{"formula": "rutile (titanium dioxide)", "case": "Ag_i", "xc": "DD-RSH-CAM", "remark": "the guest may have taken a host atom's site", "shortest Ag–O separation, defect charge +2 [Å]": 1.98}
{"formula": "bixbyite indium oxide", "case": "Ag_i", "xc": "DD-RSH-CAM", "shortest Ag–O separation, defect charge +3 [Å]": 2.18, "shortest Ag–O separation, defect charge +2 [Å]": 2.17, "shortest Ag–O separation, defect charge +1 [Å]": 2.38}
{"formula": "cubic yttrium oxide", "sg": "Ia-3, no. 206", "case": "Ag_i", "xc": "DD-RSH-CAM", "remark": "the guest may have taken a host atom's site; this charge state isn't settled", "shortest Ag–O separation, defect charge -2 [Å]": 2.27}
{"formula": "monoclinic hafnium oxide", "sg": "P21/c, no. 14", "case": "Ag_Hf", "xc": "DD-RSH-CAM", "shortest Ag–O separation, defect charge +1 [Å]": 1.94, "Ag off-site displacement, q = +1 [Å]": 0.29, "shortest Ag–O separation, defect charge 0 [Å]": 1.95, "Ag off-site displacement, q = 0 [Å]": 0.30, "shortest Ag–O separation, defect charge -1 [Å]": 1.92, "Ag off-site displacement, q = -1 [Å]": 0.74}
{"formula": "rutile SnO2", "sg": "P42/mnm", "case": "Ag on Sn's site", "xc": "HSE06 hybrid DFT", "shortest Ag–O separation, defect charge +1 [Å]": 2.01, "Ag off-site displacement, q = +1 [Å]": 0.00, "shortest Ag–O separation, defect charge 0 [Å]": 2.02, "Ag off-site displacement, q = 0 [Å]": 0.00, "shortest Ag–O separation, defect charge -1 [Å]": 2.12, "Ag off-site displacement, q = -1 [Å]": 0.00}
{"formula": "ordered inverse spinel zinc orthostannate", "sg": "P4122, no. 91", "case": "Ag_Sn", "xc": "HSE06 hybrid DFT", "shortest Ag–O separation, defect charge +1 [Å]": 1.98, "Ag off-site displacement, q = +1 [Å]": 0.05, "shortest Ag–O separation, defect charge 0 [Å]": 1.99, "Ag off-site displacement, q = 0 [Å]": 0.04, "shortest Ag–O separation, defect charge -1 [Å]": 2.12, "Ag off-site displacement, q = -1 [Å]": 0.00}
{"formula": "Si2ON2 (disilicon dinitride oxide)", "sg": "Cmc21, no. 36", "case": "Ag_i", "xc": "DD-RSH-CAM", "shortest Ag–O separation, defect charge +1 [Å]": 2.36, "shortest Ag–O separation, defect charge 0 [Å]": 2.55, "shortest Ag–O separation, defect charge -1 [Å]": 2.29}